Computed values

At the HSE06 level, InZrPd2 in P4/mmm, No. 123 shows a calculated band gap of 0.00 eV. In experiments on InZrPd2 (Heusler, Fm-3m), the band gap is 0 eV (a metal, no gap).
At the MACE-MPA-0 (machine-learned potential) level, CaCu2Sn2 in C2/m, No. 12 shows a volume per atom of 21.8 A^3/atom.
At the r²SCAN level, L12 TaAl3 shows a density of states N(E) averaged over approximately EF ± 0.2 eV of 0.485 states/eV per atom and a mean Fermi velocity ⟨vF⟩ of 6.439 10⁵ m/s.
At the LDA level, ZrAuCu in I4mm, No. 107 shows a ΔHf of -0.40 eV/atom.
At the PET-OMat-S (machine-learned potential) level, Sr2SbCl in R-3m, No. 166 shows a shear modulus (VRH average) of 9.06 GPa, a Young's modulus E in the Hill approximation of 23.79 GPa, a C11 of 42.56 GPa, a C12 of 18.34 GPa, a C13 of 13.19 GPa and a C33 of 24.81 GPa.
According to PET-OMAD-S (machine-learned potential), Si4C3Ge in I-42m, No. 121 (at 5 GPa) has a volume per atom of 12.1 A^3/atom.
At the r²SCAN level, SrReF6 in R-3, No. 148 shows a wavenumber of the lowest-lying optical phonon at the Brillouin zone centre (negative if imaginary) of 21.04 cm^-1.
According to r2SCAN+rVV10, Mg2Al in P6_3/mmc, No. 194 has a calculated band gap of 0.00 eV.
At the r2SCAN+D3(BJ) level, COSe in R3m, No. 160 (remark: without LO-TO splitting) shows a highest Γ-point phonon frequency of 2018 cm^-1.
According to PBEsol, Sn2O3 in P2_1/c, No. 14 (under biaxial strain of -1.5% in the (001) plane) has a volume per atom of 13.7 A^3/atom.
According to TASK, Ba2CaCl6 in P-62m, No. 189 has a CBM effective mass of 0.62 m₀.
According to OFR2, InGa3Al2Sb6 in P3m1 has a volume per atom of 29.5 A^3/atom.